Simulation summary

r2SCAN+U gives Ca2CrReO6 (space group P21/c) a computed band gap with spin-orbit coupling of 0.07 eV.
DFT (r2SCAN) predicts that YPt2ZnGa (space group I-4m2) has a computed band gap with spin-orbit coupling of 0.00 eV.
hybrid DFT (HSE06) gives Ag5PTe2Se4 (space group Amm2) a computed band gap with spin-orbit coupling of 0.00 eV.
hybrid DFT (HSE06) gives HfPdSi (space group P21/m) a computed band gap with spin-orbit coupling of 0.00 eV.
DFT (r2SCAN) predicts that CaAu7Ga2Sn2 (space group Cmmm) has a computed band gap with spin-orbit coupling of 0.00 eV.
DFT (r2SCAN) gives LaIr3Pd2 (space group P6/mmm) a computed band gap with spin-orbit coupling of 0.00 eV.
hybrid DFT (HSE06) gives Y4MgTe5 (space group I4/m) a computed band gap with spin-orbit coupling of 0.00 eV.
DFT (r2SCAN) gives MgAg5Sb (space group P4/mmm) a computed band gap with spin-orbit coupling of 0.00 eV.
DFT (r2SCAN) gives HfZr5Zn6 (space group Cmmm) a computed band gap with spin-orbit coupling of 0.00 eV.
hybrid DFT (HSE06) predicts that SnTe5 (space group C2/m) has a computed band gap with spin-orbit coupling of 0.00 eV.
DFT (r2SCAN) predicts that LaY2PdPt2Sn3 (space group Amm2) has a computed band gap with spin-orbit coupling of 0.00 eV.
DFT (r2SCAN) predicts that Sc2ZrPt (space group Cmcm) has a computed band gap with spin-orbit coupling of 0.00 eV.
DFT (r2SCAN) predicts that FePd5Au6 (space group Immm) has a computed band gap with spin-orbit coupling of 0.00 eV.
DFT (r2SCAN) gives Sr2Ni4InSn3 (space group P-4m2) a computed band gap with spin-orbit coupling of 0.00 eV.
r2SCAN+rVV10 predicts that Rb3Sc3CrTe8 (space group R-3m) has a computed band gap with spin-orbit coupling of 0.00 eV.
DFT (r2SCAN) gives HfIrPt (space group Cmcm) a computed band gap with spin-orbit coupling of 0.00 eV.